Simulation summary

cubic In₂O₃, nearest-neighbor Mo_In–V_In pair, charge +1, spin 1/2, on the In site with 6 O at a mean 2.18 Å and the In site with 6 O at a mean 2.19 Å, about C1 symmetry, nucleus: In with 6 O at 2.11 to 2.22 Å, 2.16 Å from the atom with the most spin
functional: DD-PBE0 on HSE06 geometries
remark: this charge is never the stable one
CQ(¹¹⁵In): -107 MHz
Voronoi spin population of the atom: -0.006 electrons